With r²SCAN, we obtain for CaMg5Sb4 (space group P-3m1, No. 164) (temperature: 1000, phases: crystal) a volume of the crystal at 1000 K, by ab initio dynamics of 29.20 Å³ per atom.